{"formula": "Mg6NiO8", "sg": "Fm-3m, no. 225", "xc": "PBEsol+U", "bulk modulus [GPa]": 151}